First-principles data

1. amorphous Al2O3 on amorphous SiO2, O atom (bonded to 4 Al at 1.80 to 2.25 Å; 4.6 Å from the defect's centre; 1.3 Å into the amorphous Al2O3 from the interface) at an O vacancy (charge 0; 0.5 Å into the amorphous SiO2 from the interface) in a stack: r²SCAN ΔSCF on HSE06 geometries (remark: atoms' shifts narrowly missed their lab check; one small model of the interface) ΔEB(O 1s) relative to the same atom in the defect-free system 0.10 eV
2. (22-49)[1-100] symmetric tilt grain boundary of hcp Ru: r2SCAN shortest Ru–Ru interatomic distance 2.28 angstrom